Simulation summary

We ran r2SCAN on SnIn2CdSb4 in Cm (remark: doubtful) and found that its near-Fermi-level density of states (DOS, window half-width ≈ 0.2 eV) is 0.022 states/eV per atom.